BiMgSbO6 (P42nm) | r2SCAN meta-GGA | formation energy per atom: -1.67 eV atom⁻¹
ZrO2: monoclinic ZrO2 with 1 Cl, 1 Nb and 1 O added, and 1 Zr removed, structure 33f4cc | PBEsol | E − E$_{initial}$: -0.38 eV
Cl$_{2}$CuLi (R$\bar{3}$m, No. 166) | r2SCAN meta-GGA | formation energy per atom: -1.23 eV atom⁻¹
LaO$_{3}$Sc (Imma, No. 74) | r2SCAN meta-GGA | shear modulus μ: 82 GPa | Young's modulus of elasticity: 212 GPa